Computed values

Compound & Case & Method & Remark & log_10 k(100 °C) for barrier crossing by the adsorbed reactant (k in s⁻¹) & log_10 k(200 °C) for barrier crossing by the adsorbed reactant (k in s⁻¹) & log_10 k(300 °C) for barrier crossing by the adsorbed reactant (k in s⁻¹) & log_10 k(400 °C) for barrier crossing by the adsorbed reactant (k in s⁻¹) \\
\hline
α-cristobalite SiO2(101) surface with 4.9 single silanol groups/nm² & reaction O-H* + B(OMe)3 → O-B(OMe)2* + MeOH (first ligand exchange), 1.63 nm² cell & transition-state theory on HSE06-D3(BJ)//r2SCAN+rVV10 with a ωB97M-V cluster correction & r2SCAN+rVV10 missed its lab check on barriers & -3.4 & -0.3 & 1.8 & 3.2 \\